Calculated properties

crystal  case  functional  remark  result
a-InGaO (In:Ga = 1:2)  Ga atom (with a share of the trapped electrons; neighbours O at 1.87, 1.97 and 2.11 Å; nearest metal In at 2.64 Å; 1.78 Å from the defect) at an O vacancy (charge 0; the missing O was bonded to 2 In and 1 Ga; nearest metals In at 1.6 Å, Ga at 1.8 Å, In at 2.7 Å, Ga at 3.0 Å and Ga at 3.3 Å)  LAK on r2SCAN geometries  such values missed their lab check; a learned potential made the glass  ⁷¹Ga C_Q -36.7 MHz; electric field gradient asymmetry parameter 0.35
a-GaZnO (Ga:Zn = 2:1)  Ga atom (neighbours O at 1.83, 1.88 and 1.90 Å; H at 1.56 Å; nearest metal Ga at 3.00 Å; 1.56 Å from the defect) at interstitial H (charge -1; as H on metal; nearest metals Ga at 1.6 Å, Ga at 2.7 Å, Zn at 3.0 Å, Zn at 3.0 Å and Ga at 3.1 Å)  HSE06 on r2SCAN geometries  such values missed their lab check; a learned potential made the glass; usually not the lowest form at this charge; the sign means little, as η is near 1  ⁷¹Ga C_Q -17.2 MHz; electric field gradient asymmetry parameter 0.97
a-InGaO (In:Ga = 1:5)  Ga atom (bonded to 4 O at 1.77 to 1.88 Å), pristine, quenched model 4  r2SCAN  such values missed their lab check; a learned potential made the glass  ⁷¹Ga C_Q -16.3 MHz; electric field gradient asymmetry parameter 0.44
a-In–Ga–Zn–O with cation ratio In:Ga:Zn = 1:4:1  Ga atom (bonded to 4 O and 1 H; to 5 O without the defect; 1.93 Å from the defect) at an O vacancy holding one H (charge -1; as H on metal; the missing O was bonded to 1 In and 2 Ga; nearest metals Ga at 1.8 Å, Ga at 2.0 Å, In at 2.5 Å, Zn at 3.3 Å and Ga at 3.4 Å)  LAK on r2SCAN geometries  such values missed their lab check; a learned potential made the glass; it may ionize in a larger cell; metals trap two of the electrons, and in HSE06 such forms are almost never as stable as charge +1; the sign means little, as η is near 1  ⁷¹Ga C_Q -19.3 MHz
a-GaZnO (Ga:Zn = 5:1)  Ga atom (bonded to 4 O at 1.84 to 2.02 Å), pristine, quenched model 5  r2SCAN  such values missed their lab check; a learned potential made the glass  ⁷¹Ga C_Q -30.2 MHz; electric field gradient asymmetry parameter 0.42